At the r2SCAN ΔSCF on r2SCAN+rVV10 geometries level, a surface Hf atom (bonded to 6 O, and to 2 O of the adsorbate; 1.6 Å below the adsorbate-free surface's top heavy atom) beside the adsorbed product of the step O-Hf(NEtMe)3* + O3 → O-Hf(NEtMe)2(NMeCHMe-OOOH)* (earlier: Hf(NEtMe)4 binds at O-H and loses NEtMe as HNEtMe) on hydroxylated monoclinic HfO2(-111), with 2.3 terminal OH and 2.3 bridging OH per nm² (coverage 0.76 per nm²) (remark: its lab check passed, but had no case like this; its calibration, in a metal, may not carry over; the product may have lower forms; less sure for a transition metal in a compound) shows a core-level Hf 4f7/2 binding energy (from the vacuum level of the adsorbate-free surface, calibrated to one measured line) of 21.61 eV.